BaPtNpO6 [P312]
functional: HSE06
theoretical E_g (direct): 2.98 eV

Ru2MnNb [Fm-3m, cubic]
functional: r2SCAN
formation energy from the elements: -0.3 eV per atom

CdCuLi2Cl6 [C2/c, monoclinic]
functional: r2SCAN+U
number of 3d electrons per copper atom in filled states: 9.3
normalized first moment of the occupied Cu 3d projected density of states about the VBM: -3.33 eV
number of 4d electrons per cadmium atom in filled states: 10
normalized first moment of the occupied Cd 4d projected density of states about the VBM: -6.69 eV
number of 3p electrons per chlorine atom in filled states: 5.7
normalized first moment of the occupied Cl 3p projected density of states about the VBM: -1.54 eV

Cr3V [Cmcm, orthorhombic]
functional: r2SCAN with spin–orbit coupling
magnetic anisotropy constant K: 0.058 MJ/m³
magnetocrystalline anisotropy (MCA): 0.0047 meV per magnetic atom
spin-only saturation magnetization μ₀M_s: 0.12 T

ZrHfSbAs [P6_3mc, hexagonal]
functional: r2SCAN
elastic modulus c11: 169 GPa
elastic modulus c12: 79.7 GPa
elastic modulus c13: 92.2 GPa
elastic modulus c33: 190 GPa
elastic modulus c44: 110 GPa

FeCoFrF6 [Imma, orthorhombic]
functional: r2SCAN+U
cell volume per atom: 16 Å³ per atom

CsTl2WCl8 [P2/m]
functional: HSE06
theoretical E_g (direct): 1.29 eV

AlFeRu2 [P4/mmm, tetragonal]
functional: r2SCAN
ruthenium electric field gradient (V_zz): 3.84 ×10²¹ V/m²
ruthenium electric field gradient (EFG) asymmetry parameter: 0.92
magnitude of C_Q(Ru): 42.8 MHz
highest nuclear quadrupole resonance frequency of ruthenium: 11.5 MHz
iron electric field gradient (V_zz): 0.16 ×10²¹ V/m²
iron electric field gradient (EFG) asymmetry parameter: 0.00